{"compound": "MoS2 (5L, AbA-BcB-AbA-BaB-CbC)", "system": "anion positions in capital letters, lowest atomic plane first", "method": "rev-vdW-DF2", "remark": "not checked against measurements; this method probably binds layers somewhat too strongly", "interlayer binding energy (per interface) [meV/Å²]": 22.69}